Computed values

- CuBi intermetallic (Pmma), DFT-r2SCAN optimised structure, b0 < a0 < c0: r2SCAN + SOC + Boltzmann transport with a constant mean free path (remark: the same calculation in r2SCAN missed its lab check; without dispersion, so weakly bound layers or chains may lie too far apart; so anisotropic that a polycrystal's value can lie far from the mean) ordinary RH at 295 K (H ∥ a, low-field limit, negative if electron-like) 2.12 ×10⁻¹⁰ m³/C, weak-field ordinary Hall coefficient at 295 K with the magnetic field along the b axis -10.9 ×10⁻¹⁰ m³/C, ordinary weak-field Hall coefficient at 295 K with the field along the c axis (negative for electron-like carriers) -1.05 ×10⁻¹⁰ m³/C, orientation-averaged normal Hall coefficient at 295 K (low field, negative for n-type conduction) -3.28 ×10⁻¹⁰ m³/C
- Lu2Zn17 (R-3m), r2SCAN structure: r2SCAN + SOC + Boltzmann transport with a constant relaxation time (remark: the same calculation in r2SCAN missed its lab check on Hall coefficients for a constant mean free path; the mean Hall coefficient's sign depends on the scattering that is assumed) ordinary RH at 295 K (H ∥ a, low-field limit, negative if electron-like) -0.841 ×10⁻¹⁰ m³/C, ordinary weak-field Hall coefficient at 295 K with the field along the c axis (negative for electron-like carriers) 0.376 ×10⁻¹⁰ m³/C, orientation-averaged normal Hall coefficient at 295 K (low field, negative for n-type conduction) -0.436 ×10⁻¹⁰ m³/C
- BaRh2Ge2 (barium rhodium germanide) (I4/mmm), r2SCAN lattice parameters and atomic positions: r2SCAN + Boltzmann transport with a constant mean free path (remark: this method missed its lab check; the mean Hall coefficient's sign depends on the scattering that is assumed; the bands' parts of the mean Hall coefficient nearly cancel, so unequal scattering could change even its sign) ordinary RH at 295 K (H ∥ a, low-field limit, negative if electron-like) 7.75 ×10⁻¹⁰ m³/C, ordinary weak-field Hall coefficient at 295 K with the field along the c axis (negative for electron-like carriers) -18.7 ×10⁻¹⁰ m³/C, orientation-averaged normal Hall coefficient at 295 K (low field, negative for n-type conduction) -1.08 ×10⁻¹⁰ m³/C
- Pt5Se4 (P21/c), r2SCAN structure, axes b < a < c: PBEsol + Boltzmann transport with a constant mean free path (remark: the same calculation in r2SCAN missed its lab check) orientation-averaged normal Hall coefficient at 295 K (low field, negative for n-type conduction) 2.94 ×10⁻¹⁰ m³/C
- NbAu2 intermetallic (P6/mmm), r2SCAN lattice parameters and atomic positions: r2SCAN + Boltzmann transport with a constant mean free path (remark: this method missed its lab check; the lattice has imaginary phonons at 295 K in one or more functionals; a component's sign depends on the scattering that is assumed; so anisotropic that a polycrystal's value can lie far from the mean) ordinary RH at 295 K (H ∥ a, low-field limit, negative if electron-like) -0.552 ×10⁻¹⁰ m³/C, ordinary weak-field Hall coefficient at 295 K with the field along the c axis (negative for electron-like carriers) 14.0 ×10⁻¹⁰ m³/C, orientation-averaged normal Hall coefficient at 295 K (low field, negative for n-type conduction) 4.32 ×10⁻¹⁰ m³/C
- michenerite (PdBiTe), r2SCAN lattice parameters and atomic positions: PBEsol + Boltzmann transport with a constant relaxation time (remark: the same calculation in r2SCAN missed its lab check on Hall coefficients for a constant mean free path; without dispersion, so weakly bound layers or chains may lie too far apart; the mean Hall coefficient's sign depends on the scattering that is assumed) weak-field ordinary Hall coefficient at 295 K -1.41 ×10⁻¹⁰ m³/C
- D022 Ni3V, r2SCAN lattice parameters and atomic positions: PBEsol + Boltzmann transport with a constant relaxation time (remark: the same calculation in r2SCAN missed its lab check on Hall coefficients for a constant mean free path; a component's sign depends on the scattering that is assumed) ordinary RH at 295 K (H ∥ a, low-field limit, negative if electron-like) 1.36 ×10⁻¹⁰ m³/C, ordinary weak-field Hall coefficient at 295 K with the field along the c axis (negative for electron-like carriers) 4.28 ×10⁻¹⁰ m³/C, orientation-averaged normal Hall coefficient at 295 K (low field, negative for n-type conduction) 2.33 ×10⁻¹⁰ m³/C
- Ca3Tl5 intermetallic (Cmcm), DFT-r2SCAN optimised structure, b0 < a0 < c0: r2SCAN + Boltzmann transport with a constant mean free path (remark: this method missed its lab check; a component's sign depends on the scattering that is assumed; the bands' parts of the mean Hall coefficient nearly cancel, so unequal scattering could change even its sign) ordinary RH at 295 K (H ∥ a, low-field limit, negative if electron-like) -6.04 ×10⁻¹⁰ m³/C, weak-field ordinary Hall coefficient at 295 K with the magnetic field along the b axis 0.724 ×10⁻¹⁰ m³/C, ordinary weak-field Hall coefficient at 295 K with the field along the c axis (negative for electron-like carriers) 0.907 ×10⁻¹⁰ m³/C, orientation-averaged normal Hall coefficient at 295 K (low field, negative for n-type conduction) -1.47 ×10⁻¹⁰ m³/C
- PtIn2 (Fm-3m), r2SCAN structure: r2SCAN + Boltzmann transport with a constant relaxation time (remark: this method missed its lab check on Hall coefficients for a constant mean free path) weak-field ordinary Hall coefficient at 295 K 1.35 ×10⁻¹⁰ m³/C
- LaNiSi (lanthanum nickel silicide) (I4_1md), r2SCAN lattice parameters and atomic positions: PBEsol + Boltzmann transport with a constant relaxation time (remark: the same calculation in r2SCAN missed its lab check on Hall coefficients for a constant mean free path; a component's sign depends on the scattering that is assumed) ordinary RH at 295 K (H ∥ a, low-field limit, negative if electron-like) 4.72 ×10⁻¹⁰ m³/C, ordinary weak-field Hall coefficient at 295 K with the field along the c axis (negative for electron-like carriers) -0.058 ×10⁻¹⁰ m³/C, orientation-averaged normal Hall coefficient at 295 K (low field, negative for n-type conduction) 3.13 ×10⁻¹⁰ m³/C
- BaCu intermetallic (P6_3/mmc), r2SCAN lattice parameters and atomic positions: HSE06 + Boltzmann transport with a constant mean free path (remark: the same calculation in r2SCAN missed its lab check; without dispersion, so weakly bound layers or chains may lie too far apart; a component's sign depends on the scattering that is assumed) ordinary RH at 295 K (H ∥ a, low-field limit, negative if electron-like) -5.05 ×10⁻¹⁰ m³/C, ordinary weak-field Hall coefficient at 295 K with the field along the c axis (negative for electron-like carriers) -0.712 ×10⁻¹⁰ m³/C, orientation-averaged normal Hall coefficient at 295 K (low field, negative for n-type conduction) -3.61 ×10⁻¹⁰ m³/C
- BaPdSi3 (barium palladium silicide) (I4mm), r2SCAN lattice parameters and atomic positions: r2SCAN + Boltzmann transport with a constant relaxation time (remark: this method missed its lab check on Hall coefficients for a constant mean free path) ordinary RH at 295 K (H ∥ a, low-field limit, negative if electron-like) 2.06 ×10⁻¹⁰ m³/C, ordinary weak-field Hall coefficient at 295 K with the field along the c axis (negative for electron-like carriers) 2.89 ×10⁻¹⁰ m³/C, orientation-averaged normal Hall coefficient at 295 K (low field, negative for n-type conduction) 2.34 ×10⁻¹⁰ m³/C
- Ta3Al2C (tantalum aluminum carbide) (P4_132), r2SCAN lattice parameters and atomic positions: LAK + Boltzmann transport with a constant relaxation time (remark: the same calculation in r2SCAN missed its lab check on Hall coefficients for a constant mean free path) weak-field ordinary Hall coefficient at 295 K -5.80 ×10⁻¹⁰ m³/C
- HfCo2Si2 (I4/mmm), r2SCAN structure: r2SCAN + Boltzmann transport with a constant mean free path (remark: this method missed its lab check; a component's sign depends on the scattering that is assumed; the bands' parts of the mean Hall coefficient nearly cancel, so unequal scattering could change even its sign) ordinary RH at 295 K (H ∥ a, low-field limit, negative if electron-like) 0.421 ×10⁻¹⁰ m³/C, ordinary weak-field Hall coefficient at 295 K with the field along the c axis (negative for electron-like carriers) -0.143 ×10⁻¹⁰ m³/C, orientation-averaged normal Hall coefficient at 295 K (low field, negative for n-type conduction) 0.233 ×10⁻¹⁰ m³/C
- Li5Tl2 intermetallic (R-3m), r2SCAN lattice parameters and atomic positions: LAK + Boltzmann transport with a constant relaxation time (remark: the same calculation in r2SCAN missed its lab check on Hall coefficients for a constant mean free path; a component's sign depends on the scattering that is assumed) ordinary RH at 295 K (H ∥ a, low-field limit, negative if electron-like) -0.415 ×10⁻¹⁰ m³/C, ordinary weak-field Hall coefficient at 295 K with the field along the c axis (negative for electron-like carriers) 1.85 ×10⁻¹⁰ m³/C, orientation-averaged normal Hall coefficient at 295 K (low field, negative for n-type conduction) 0.339 ×10⁻¹⁰ m³/C
- Lu2NiSn6 intermetallic (Cmmm), r2SCAN-relaxed structure, a < c < b: PBEsol + Boltzmann transport with a constant relaxation time (remark: the same calculation in r2SCAN missed its lab check on Hall coefficients for a constant mean free path; a component's sign depends on the scattering that is assumed; so anisotropic that a polycrystal's value can lie far from the mean) ordinary RH at 295 K (H ∥ a, low-field limit, negative if electron-like) 2.46 ×10⁻¹⁰ m³/C, weak-field ordinary Hall coefficient at 295 K with the magnetic field along the b axis 0.128 ×10⁻¹⁰ m³/C, ordinary weak-field Hall coefficient at 295 K with the field along the c axis (negative for electron-like carriers) 0.108 ×10⁻¹⁰ m³/C, orientation-averaged normal Hall coefficient at 295 K (low field, negative for n-type conduction) 0.898 ×10⁻¹⁰ m³/C
- Pt3Bi2Se2 (platinum bismuth selenide) (I2_13), r2SCAN lattice parameters and atomic positions: LAK + Boltzmann transport with a constant relaxation time (remark: the same calculation in r2SCAN missed its lab check on Hall coefficients for a constant mean free path) weak-field ordinary Hall coefficient at 295 K 8.11 ×10⁻¹⁰ m³/C
- TlCu2Te2 (thallium copper telluride) (I4/mmm), r2SCAN lattice parameters and atomic positions: PBEsol + Boltzmann transport with a constant relaxation time (remark: the same calculation in r2SCAN missed its lab check on Hall coefficients for a constant mean free path; the mean Hall coefficient's sign depends on the scattering that is assumed; so anisotropic that a polycrystal's value can lie far from the mean) ordinary RH at 295 K (H ∥ a, low-field limit, negative if electron-like) -2.07 ×10⁻¹⁰ m³/C, ordinary weak-field Hall coefficient at 295 K with the field along the c axis (negative for electron-like carriers) 2.45 ×10⁻¹⁰ m³/C, orientation-averaged normal Hall coefficient at 295 K (low field, negative for n-type conduction) -0.560 ×10⁻¹⁰ m³/C
- Nb2CS2 (R-3m), r2SCAN lattice parameters and atomic positions: LAK + Boltzmann transport with a constant mean free path (remark: the same calculation in r2SCAN missed its lab check; without dispersion, so weakly bound layers or chains may lie too far apart; the mean Hall coefficient's sign depends on the scattering that is assumed; so anisotropic that a polycrystal's value can lie far from the mean) ordinary RH at 295 K (H ∥ a, low-field limit, negative if electron-like) 1.90 ×10⁻¹⁰ m³/C, ordinary weak-field Hall coefficient at 295 K with the field along the c axis (negative for electron-like carriers) -4.91 ×10⁻¹⁰ m³/C, orientation-averaged normal Hall coefficient at 295 K (low field, negative for n-type conduction) -0.371 ×10⁻¹⁰ m³/C
- CaCu2P2 (calcium copper phosphide) (I4/mmm), r2SCAN lattice parameters and atomic positions: LAK + Boltzmann transport with a constant mean free path (remark: the same calculation in r2SCAN missed its lab check; the mean Hall coefficient's sign depends on the scattering that is assumed) ordinary RH at 295 K (H ∥ a, low-field limit, negative if electron-like) -0.760 ×10⁻¹⁰ m³/C, ordinary weak-field Hall coefficient at 295 K with the field along the c axis (negative for electron-like carriers) -11.0 ×10⁻¹⁰ m³/C, orientation-averaged normal Hall coefficient at 295 K (low field, negative for n-type conduction) -4.17 ×10⁻¹⁰ m³/C
- CsCu4Se3 (cesium copper selenide) (P4/mmm), r2SCAN lattice parameters and atomic positions: HSE06 + Boltzmann transport with a constant mean free path (remark: the same calculation in r2SCAN missed its lab check; so anisotropic that a polycrystal's value can lie far from the mean) ordinary RH at 295 K (H ∥ a, low-field limit, negative if electron-like) 9.96 ×10⁻¹⁰ m³/C, ordinary weak-field Hall coefficient at 295 K with the field along the c axis (negative for electron-like carriers) 8.56 ×10⁻¹⁰ m³/C, orientation-averaged normal Hall coefficient at 295 K (low field, negative for n-type conduction) 9.50 ×10⁻¹⁰ m³/C
- rhodium silicide (P2_1/c), r2SCAN-relaxed structure, a < b < c: r2SCAN + Boltzmann transport with a constant relaxation time (remark: this method missed its lab check on Hall coefficients for a constant mean free path) orientation-averaged normal Hall coefficient at 295 K (low field, negative for n-type conduction) 18.2 ×10⁻¹⁰ m³/C
- Li2MgPb intermetallic (Fm-3m), r2SCAN lattice parameters and atomic positions: r2SCAN + Boltzmann transport with a constant mean free path (remark: this method missed its lab check; the mean Hall coefficient's sign depends on the scattering that is assumed; the bands' parts of the mean Hall coefficient nearly cancel, so unequal scattering could change even its sign) weak-field ordinary Hall coefficient at 295 K 0.714 ×10⁻¹⁰ m³/C
- gamma′-AlCu3, r2SCAN-relaxed structure, a < c < b: LAK + Boltzmann transport with a constant relaxation time (remark: the same calculation in r2SCAN missed its lab check on Hall coefficients for a constant mean free path) ordinary RH at 295 K (H ∥ a, low-field limit, negative if electron-like) 1.59 ×10⁻¹⁰ m³/C, weak-field ordinary Hall coefficient at 295 K with the magnetic field along the b axis 0.112 ×10⁻¹⁰ m³/C, ordinary weak-field Hall coefficient at 295 K with the field along the c axis (negative for electron-like carriers) 0.210 ×10⁻¹⁰ m³/C, orientation-averaged normal Hall coefficient at 295 K (low field, negative for n-type conduction) 0.637 ×10⁻¹⁰ m³/C